| compound | case | method | remark | ⁶⁷Zn quadrupole coupling constant (C_Q) [MHz] |
|---|---|---|---|---|
| reduced-density amorphous InGaZnO4 (ρ = 5.24 g cm⁻³) | Zn atom (bonded to 3 O; 3.51 Å from the defect) at an O vacancy (charge 0; the missing O was bonded to 2 Ga and 1 Zn; nearest metals Ga at 1.6 Å, Ga at 1.7 Å, Zn at 2.6 Å, Ga at 3.3 Å and Zn at 3.5 Å) | HSE06 on r²SCAN geometries | such values missed their lab check; a learned potential made the glass | 54.2 |